Simulation summary

pristine Cu(110), ordered monolayer of the carboxylic acid C7H6O2 (R-COOH → RCOO* + ½ H2, R = phenyl), 3.72 molecules per nm², 1 per cell / rev-vdW-DF2 / mean number of bonds to the surface: 2 per molecule / mean bond length from the molecule's O to the surface's Cu: 1.94 Å
unfunctionalized AlN(101̄0), ordered monolayer of the phosphonic acid C6H2F5O3P (R-PO(OH)2 → RPO3H* + H*, R = pentafluorophenyl, H* on a surface anion), 3.24 molecules per nm², 2 per cell / rev-vdW-DF2 (remark: protons moved, so the layer isn't quite the equation's product) / mean number of bonds to the surface: 2 per molecule / mean bond length from the molecule's O to the surface's Al: 1.75 Å
bare WC(0001), ending in W, ordered monolayer of the thiol C6H6S (R-SH → RS* + ½ H2, R = phenyl), 3.42 molecules per nm², 1 per cell / rev-vdW-DF2 (remark: a ring has leant over, and binds through its carbons) / mean number of bonds to the surface: 8 per molecule / mean bond length from the molecule's C to the surface's W: 2.37 Å / mean bond length from the molecule's S to the surface's W: 2.54 Å
bare rutile GeO2(110), ordered monolayer of the sulfonic acid C6H6O3S (R-SO3H → RSO3* + H*, R = phenyl, H* on a surface anion), 2.8 molecules per nm², 1 per cell / rev-vdW-DF2 (remark: sensitive to the slab's thickness) / mean number of bonds to the surface: 2 per molecule / mean bond length from the molecule's O to the surface's Ge: 2.04 Å
bare m-WO₃(001) surface, ordered monolayer of the carboxylic acid C7HF5O2 (R-COOH → RCOO* + H*, R = pentafluorophenyl, H* on a surface anion), 1.84 molecules per nm², 1 per cell / rev-vdW-DF2 (remark: protons moved, so the layer isn't quite the equation's product) / mean number of bonds to the surface: 1 per molecule / bond length from the molecule's O to the surface's W: 2.24 Å
bare m-HfO₂(1̄11) surface, ordered monolayer of the carboxylic acid C8H8O2 (R-COOH → RCOO* + H*, R = benzyl, H* on a surface anion), 2.29 molecules per nm², 1 per cell / rev-vdW-DF2 / mean number of bonds to the surface: 2 per molecule / mean bond length from the molecule's O to the surface's Hf: 2.21 Å
adsorbate-free rutile-type TiO₂(110), ordered monolayer of the thiol C2H6S (R-SH → RS* + H*, R = ethyl, H* on a surface anion), 3.49 molecules per nm², 2 per cell / rev-vdW-DF2 (remark: sensitive to the slab's thickness; protons moved, so the layer isn't quite the equation's product) / mean number of bonds to the surface: 1 per molecule / mean bond length from the molecule's S to the surface's Ti: 2.59 Å
bare Rh(111), ordered monolayer of the carboxylic acid C7HF5O2 (R-COOH → RCOO* + ½ H2, R = pentafluorophenyl), 2.68 molecules per nm², 1 per cell / rev-vdW-DF2 / mean number of bonds to the surface: 2 per molecule / mean bond length from the molecule's O to the surface's Rh: 2.09 Å